Simulation summary

Co2 Ni3 Pt2 (C2/m, No. 12) by PBEsol => magnetic moment per atom 0.87 μ_B/atom